Computed values

| compound | space group | theory | DOS at EF [per eV per atom] |
|---|---|---|---|
| Y3Ir2In | P4/mmm | r²SCAN | 0.44 |
| Ag3Zn2Ga4 | P3m1, No. 156 | r²SCAN | 0.25 |
| Pd9Ag2Sn | P4/mmm, No. 123 | r²SCAN | 0.85 |
| Zr2NiRh | P2_1/m, No. 11 | r²SCAN | 0.76 |
| CaPd4ZnGa2 | R-3m, No. 166 | r²SCAN | 0.36 |
| Y2IrCu2 | C2/m, No. 12 | r²SCAN | 0.49 |
| Mn2Fe | C2/c, No. 15 | r²SCAN | 0.61 |
| TaNb2W | F-43m | r²SCAN | 1.03 |